At the LDA on r2SCAN+rVV10 geometries level, a slab model of the monoclinic HfO₂ (100) surface (P21/c, free-standing, 6 cation layers) (1 HF adsorbed on each surface per 27 Å² cell) (remark: not checked against measurements) shows a surface energy σ (mean of both faces, relative to the crystal and free HF at 0 K) of 0.5 J/m2, a total energy referenced to the bulk monoclinic (P21/c) crystal and isolated HF molecules at T = 0 K of 142.8 meV per cation and a mean HF uptake energy per molecule, relative to the adsorbate-free film (negative if downhill) of -2.598 eV.
According to r2SCAN+rVV10, a slab model of the monoclinic Hf₀.₅Zr₀.₅O₂ (-101) surface (P21/c, free-standing, 6 cation layers) (Hf and Zr ordered on alternating planes, unpassivated) (remark: not checked against measurements) has a surface energy σ (mean of both faces) of 1.7 J/m2, a ΔE vs. bulk monoclinic (P21/c) of 613.5 meV per cation and a magnitude of the vacuum-level step across the film of 0.00 eV.
At the PBEsol on r2SCAN+rVV10 geometries level, an unsupported 8-cation-layer ZrO₂ (100) slab cleaved from the tetragonal P42/nmc phase ((a, b, c) = (3.6, 3.6, 5.2) Å for indexing, 2:1 Cl-for-O exchange on both faces, 1 O replaced per face per 37 Å² cell) (remark: not checked against measurements) shows a surface energy σ (mean of both faces, relative to the crystal and free HCl and H2O at 0 K) of 0.5 J/m2, an E_rel w.r.t. bulk monoclinic P21/c, HCl(g) and H₂O(g) at 0 K of 216.3 meV per cation, a relative energy of the parent bulk polymorph, referenced to bulk monoclinic P21/c of 78.7 meV per cation and a magnitude of the vacuum-level step across the film of 0.02 eV.
According to HSE06 on r2SCAN+rVV10 geometries, a free-standing fluorite-type CeO₂ (Fm-3m) nanosheet with (110) faces and 8 cation layers (2 × (O → NH) per face per cell, cell area 42 Å²) (remark: not checked against measurements) has a surface energy σ (mean of both faces, relative to the crystal and free NH3 and H2O at 0 K) of 2.1 J/m2, an energy relative to the bulk cubic (fluorite, Fm-3m) phase and free NH3 and H2O at 0 K of 695.2 meV per cation and a total-energy change per substitution of NH for O on the bare film, with uptake of NH₃ and release of H₂O (negative when energetically favoured) of 1.262 eV.